First-principles data

Task: estimate the DFT (r2SCAN) result for Y5Ga2 (C2/c).
Answer: energy of formation -0.44 eV per atom

Task: estimate the DFT (r2SCAN) result for Fr4NaCd3F12 (Im-3m).
Answer: net spin moment (with spin-orbit coupling) 0.99 μB per formula unit

Task: estimate the DFT (r2SCAN) result for Ti3MnFe4 (P4/mmm).
Answer: reflectance (450 nm) 48 %, reflectance (550 nm) 48 %, reflectance (633 nm) 49 % and reflectance (650 nm) 49 %

Task: estimate the hybrid DFT (HSE06) result for C3H10I3NO3Pb (C2).
Answer: calculated band gap 2.82 eV